## amorphous SiO<sub>2</sub> surface bearing 4.1 OH groups per nm², reaction O-[C3H9Si]* + AlMe2(OiPr) → O-AlMe(OiPr)* + [C3H9Si]Me (AlMe2(OiPr) = isopropoxodimethylaluminium) at a full inhibitor layer of (dimethylamino)trimethylsilane (bound by SiMe3(NMe2) + H* → SiC3H9* + C2H7N; 2.8 per nm²), less one molecule per cell,, supercell area of 1.45 nm²
r2SCAN+rVV10 results
remark: one patch of a glass that a learned potential made; the slab has a lower form
reacting Si-C distance at the transition state: 2.36 Å
reacting Al-O distance at the transition state: 1.79 Å
reacting Si-O distance at the transition state: 2.19 Å
reacting Al-C distance at the transition state: 2.07 Å

## P1 Ta2 in Pnnm, No. 58
rev-vdW-DF2 results
remark: not checked against measurements
heat of formation (from solid Ta and black phosphorus): -0.75 eV/atom

## adlayer of SiCl on the Si-terminated (110) surface of Mo<sub>5</sub>Si<sub>3</sub>, A = 1.01 nm²
RPBE//rev-vdW-DF2 results
remark: not checked against measurements
E<sub>f</sub>/adsorbate (mean) at 8.0 per nm², gas references SiH<sub>4</sub>, HCl and H<sub>2</sub>: -0.68 eV
E<sub>f</sub>/adsorbate (mean) at 9.0 per nm², gas references SiH<sub>4</sub>, HCl and H<sub>2</sub>: -0.48 eV

## Mo_6 cluster on the clean W-terminated WC(0001) surface, lowest-energy isomer identified, without surface reaction
r2SCAN+rVV10 results
remark: this method missed its lab check; a larger cell may hold a lower, longer shape
average adatom–adatom binding energy per atom of the cluster, isolated-adatom reference (positive = attractive): 0.49 eV
energy required to detach a single atom from the cluster onto the bare surface as an isolated adatom: 0.75 eV
E<sub>f</sub>/atom, referenced to the bulk metal: 0.92 eV
E<sub>b</sub>/n relative to isolated gas-phase atoms (positive = bound): 5.06 eV
energy required to break up into separate 4- and 2-atom clusters on the surface: 0.84 eV
energy required to break up into separate 3- and 3-atom clusters on the surface: 1.32 eV

## amorphous In-Ga-Zn oxide (In:Ga:Zn = 1:1:2), O atom (bonded to 1 In and 3 Zn at 1.94 to 2.22 Å), defect-free, quenched sample 1
LAK on r2SCAN geometries results
remark: such values missed their lab check; a learned potential made the glass
¹⁷O quadrupole coupling constant (C_Q): -1.39 MHz

## low-density a-InGaZnO<sub>4</sub> (ρ = 5.24 g/cm³), O atom (bonded to 1 In and 2 Ga; 3.36 Å from the defect) at an O vacancy holding one H (charge -1; as H on metal; the missing O was bonded to 2 In, 1 Ga and 1 Zn; nearest metals Zn at 1.8 Å, Ga at 1.9 Å, In at 2.0 Å, In at 2.6 Å and In at 3.8 Å)
DFT (r2SCAN) results
remark: such values missed their lab check; a learned potential made the glass; it may ionize in a larger cell; metals trap two of the electrons, and in HSE06 such forms are almost never as stable as charge +1
¹⁷O quadrupole coupling constant (C_Q): 5.96 MHz
asymmetry parameter of the nuclear quadrupole interaction: 0.04

## a-InGaZnO (In:Ga:Zn = 3:2:1), H atom (neighbours In at 1.79 Å (which has 4 O), Zn at 1.92 Å (4 O); nearest O at 2.52 and 2.75 Å) at an O vacancy holding two H (charge +2; as one H on metal and a hydroxyl; the missing O was bonded to 2 In and 1 Zn; nearest metals In at 1.9 Å, Zn at 2.3 Å, In at 2.6 Å, Ga at 2.9 Å and Ga at 3.3 Å)
LAK on r2SCAN geometries results
remark: such values missed their lab check, which had only other elements; a learned potential made the glass
C_Q (e²qQ/h) of ²H: 0.068 MHz
asymmetry parameter of the nuclear quadrupole interaction: 0.12

## Rb–Tc pair (neutral atoms, isolated), CM-frame energies, classical scattering off the repulsive wall of the lowest electronic state found
scalar-relativistic PBE0 results
remark: not checked against measurements
diffusion cross section at 100 eV: 4.76 Å²
diffusion cross section at 300 eV: 3.04 Å²
diffusion cross section at 1000 eV: 1.66 Å²
diffusion cross section at 3000 eV: 0.862 Å²

## reaction Ru(acac)* + O* → Ru* + CH3C(O)2CHC(CH3)O* on Ru(0001), acac: acetylacetonate
RPBE//rev-vdW-DF2 results
remark: the saddle is only one stage's, and another may be higher; DFT didn't follow the whole path
ΔE‡ from the separately adsorbed reactants: 2.29 eV

## individual B atom on a suspended, defect-free single-layer h-BN membrane
r2SCAN+rVV10 results
remark: barely checked against measurements
BE at the most stable site (vs. gas-phase atom, positive if bound): 0.63 eV

## reaction BH(NH<sub>2</sub>)(g) → BH(g) + NH<sub>2</sub>(g)
ωB97M-V//ωB97X-D3(BJ) results
remark: not checked against measurements
BDE at 0 K: 5.01 eV

## bare W(110), inhibitor layer of ethanol (bound by EtOH → C2H5O* + ½ H2), 1.48 nm² cell
RPBE//r2SCAN+rVV10 results
remark: r2SCAN+rVV10 missed its lab check on layers' densities and losses
incremental reaction energy per molecule from 5.4 to 6.1 molecules per nm²: 0.25 eV
incremental reaction energy per molecule from 6.1 to 6.7 molecules per nm²: 0.66 eV
incremental reaction energy per molecule from 6.7 to 7.4 molecules per nm²: 1.25 eV